Calculated properties

Calculations on HfTi2Nb3N6 in Pmm2 with PBE yield an a-axis length of 3.103 Å, a length of lattice vector b of 4.376 Å, a c-axis lattice parameter of 9.391 Å, a volumetric mass density of 8.296 g/cm3, a mean nearest-neighbour distance of 2.170 Å and a mean bond length at the Nb site for 6-fold coordination of 2.223 Å.
Calculations on intermetallic AlCu in R-3m, rhombohedral with PBE yield an a-axis length of 2.786 Å, a c-axis lattice parameter of 12.39 Å, a volumetric mass density of 5.414 g/cm3, a mean nearest-neighbour distance of 2.618 Å and a smallest interatomic separation of 2.618 Å. Measurements on AlCu (η, C2/m) find a density of 5.31 g/cm³.
Calculations on the point defect Zn(Sr) in B1 SrTe (1 in every 16 substituted) with r2SCAN yield an a-axis length of 6.703 Å, an avg. dopant–NN distance (6 neighbors) of 3.160 Å and a relative change in mean atomic volume of -0.119 %.
With PBE+D3(BJ), we obtain for CdI2-type PtSe2 ((0001) biaxial strain, ε∥ = -1.5%) an a-axis length of 3.715 Å and a c-axis lattice parameter of 4.934 Å. In experiments on unstrained PtSe2 (CdI2 type, P-3m1), a = 3.732, c = 5.072 Å.
Calculations on potassium tantalum niobium oxide (K2TaNbO6) in P4/mmm, tetragonal with PBEsol yield an a-axis length of 3.986 Å and a c-axis lattice parameter of 7.972 Å.
Calculations on NiAs-type CrSb in P63/mmc, hexagonal with PBEsol yield an a-axis length of 3.945 Å, a c-axis lattice parameter of 5.735 Å, a volumetric mass density of 7.465 g/cm3, a mean nearest-neighbour distance of 2.691 Å and a smallest interatomic separation of 2.691 Å. Experiment gives CrSb (P63/mmc) a = 4.11, c = 5.44 Å (NiAs type) and a density of 7.11 g/cm³ (hexagonal, 298 K).
Calculations on Au3Cu3Sn2 in Amm2 with PBEsol yield an a-axis length of 4.339 Å, a length of lattice vector b of 6.051 Å and a c-axis lattice parameter of 10.08 Å.
Calculations on In substituting for Zn in MgCdZnO3 in Cm (1 in 6) with PBEsol yield an a-axis length of 11.15 Å, a length of lattice vector b of 3.334 Å, a c-axis lattice parameter of 4.761 Å, an avg. dopant–NN distance (4 neighbors) of 2.081 Å and a relative change in mean atomic volume of 2.151 %.
With PBEsol, we obtain for NaMgF3 in Cmcm an a-axis length of 2.998 Å, a length of lattice vector b of 10.04 Å, a c-axis lattice parameter of 7.343 Å, a volumetric mass density of 3.135 g/cm3, a mean nearest-neighbour distance of 2.049 Å and a mean bond length at the Na site for 8-fold coordination of 2.427 Å. When NaMgF3 (neighborite, Pnma) is measured, the density is 3.03 g/cm³.
With PBE, we obtain for Mg substituting for Au in NaAuF4 in I4/mcm (1 in 4) an a-axis length of 5.618 Å, a c-axis lattice parameter of 10.77 Å, an avg. dopant–NN distance (4 neighbors) of 1.945 Å and a relative change in mean atomic volume of -4.495 %.
With PBEsol, we obtain for hafnium zirconium oxide (HfZrO4) in I-4m2, tetragonal an a-axis length of 3.991 Å, a c-axis lattice parameter of 10.59 Å, a volumetric mass density of 6.570 g/cm3, a mean nearest-neighbour distance of 2.060 Å and a smallest interatomic separation of 2.057 Å.
With PBE, we obtain for the point defect Pb(Tl) in platinum thallium sulfide (Pt2TlS3) in P-3m1, trigonal (1 in every 6 substituted) an a-axis length of 7.222 Å, a c-axis lattice parameter of 6.105 Å, an avg. dopant–NN distance (3 neighbors) of 2.898 Å and a relative change in mean atomic volume of -1.812 %.